Sc2Tc3Ge (P6_3/mmc, No. 194) by r2SCAN meta-GGA → modulus of rigidity 59 GPa, Young's modulus E 158 GPa
Mg3SiSe (R-3m, No. 166) by r²SCAN+rVV10 → modulus of rigidity 30 GPa, Young's modulus E 74 GPa
Mg2NiPt (Fm-3m, No. 225) by r2SCAN meta-GGA → modulus of rigidity 45 GPa, Young's modulus E 120 GPa
RbGa2AlF8 (Cmme, No. 67) by r²SCAN+rVV10 → modulus of rigidity 28 GPa, Young's modulus E 71 GPa